Calculated properties

Compound & Symmetry & Functional & Volume [Å³/atom] \\
\hline
CuGeSbTe & No. 113 & r2SCAN+rVV10 & 27 \\